First-principles data

compound  symmetry  system  functional  remark  effective mass of electrons [m0]
Au2HgSiSeTe3  P1  -  EV93  doubtful  0.37
C18H10Cl2O2S2  P-1, no. 2  at 2 GPa  rVV10  doubtful  4.50
C12H12N2Te2  P-1, no. 2  at 1.5 GPa  r2SCAN+D3(BJ)  doubtful: the cell isn't fully relaxed  0.98
C9H7P3  P-1, no. 2  -1% biaxial strain in the (001) plane  rVV10  -  1.55
Pt4K2SeS5  Cm, no. 8  -  HSE06  -  0.45
TlRhVLi  F-43m, no. 216  on the lattice of LiTaRhTl  LDA  doubtful: the gap is so narrow that the bands may be inverted  0.58
AlMg2NaSeS3  Cm, no. 8  +2% biaxial strain in the (010) plane  r2SCAN  -  0.29
Al5BN5P  Cm  -  r2SCAN  -  0.32
SiBr4  I-43m, no. 217  at 0.5 GPa  r2SCAN+D3(BJ)  -  1.11
WMg3N4  C2/m, no. 12  +0.5% biaxial strain in the (001) plane  PBEsol  -  1.13
KSbBr4  C2/m, no. 12  -  HSE06+D3(BJ)  doubtful  0.64
NbCa2N3  C2/c, no. 15  on the lattice of Sr2NbN3  PBEsol  -  1.12
Mn2CaO8  P-3m1, no. 164  -  r2SCAN+D3(BJ)  -  1.79
Zn2Be2TeS3  Cm, no. 8  -  HSE06  doubtful  0.40
Al6AsP5  Cm, no. 8  -  PBEsol  doubtful  0.31
Ge2S3H2  R-3, no. 148  -  rev-vdW-DF2  -  0.72
Hg2Mg3S4Se  R3m  on the lattice of Pb2Mg3S4Se  PBEsol  doubtful: the gap is so narrow that the bands may be inverted  0.07
Ga2BaP2O7  R32, no. 155  -  N12  doubtful: the cell's symmetry or starting geometry may have kept it from a lower structure  1.86
C6H4N2Se  P21/c  at 3 GPa  rVV10  doubtful: two programs disagree under rVV10  2.63
n-butane (C4H10)  -  -3.6% biaxial strain in the (001) plane, other dimensions held  MGGAC  -  1.98
C6H2Br2N2O  P212121, no. 19  at 3 GPa  SOGGA11  doubtful  4.71
AlInZn3Te6  R3, no. 146  -  HSE06  -  0.20
Fr2NiF6  Fm-3m  -  HSE06  -  5.01
MgSiS3  C2/c, no. 15  -  PBEsol  -  0.43